Computed values

When PbCu12Zn5Ge6Se24 (space group C2, no. 5) is calculated with HSE, the density is 5.55 g/cm³.
We ran r²SCAN on ScTaC2 (space group Pnma, no. 62) and found that its density is 8.30 g/cm³, its energy above competing phases is 242 meV/atom, its cohesive energy is 7.37 eV/atom and its states at Fermi level is 0.23 per eV per atom.
We ran r²SCAN on InAl3As4 (space group Pmn21) and found that its density is 4.26 g/cm³, its energy above competing phases is 8 meV/atom and its cohesive energy is 3.64 eV/atom.
When SrMg2Te3 (space group Pnma, no. 62) is calculated with r2SCAN+rVV10, the density is 4.73 g/cm³, the energy above competing phases is 81 meV/atom and the cohesive energy is 3.47 eV/atom.
When Zr2OsIrSb2 (space group P-4m2) is calculated with r²SCAN, the density is 10.53 g/cm³, the cohesive energy is 6.08 eV/atom and the states at Fermi level is 0.921 per eV per atom.
We ran r²SCAN on Ti2Ru3Sb2 (space group R3m, no. 160) and found that its density is 9.08 g/cm³ and its cohesive energy is 5.41 eV/atom.
When Cs2Ba17Ti2O20 (space group P4mm, no. 99) is calculated with r2SCAN+rVV10, the density is 4.89 g/cm³ and the cohesive energy is 5.35 eV/atom.
When Ir3Si7 (space group Im-3m, no. 229) is calculated with r²SCAN, the density is 8.70 g/cm³, the energy above competing phases is 60 meV/atom and the cohesive energy is 5.88 eV/atom.